Calculated properties

Q: What does PBEsol ΔSCF on r²SCAN+rVV10 geometries give for a surface Rh atom (bonded to 9 Rh, and to 2 C of the adsorbate; 0.1 Å below the adsorbate-free surface's top heavy atom; one of 2 alike) beside intact adsorbed benzotriazole on bare Rh(111) slab (coverage = 1.01/nm2) (remark: its lab check passed, but had no case like this)?
A: The Rh 3d5/2 core-level binding energy relative to EF (calibrated against one experimental peak) is 307.00 eV and the Rh 3d5/2 chemical shift referenced to the substrate's own Rh 3d5/2 line is -0.22 eV.